DFT results

r²SCAN gives a GaZn2PtSc4(10-11) slab in R-3m (top layer Sc, then Zn, Sc and Pt) a work function of 3.36 eV.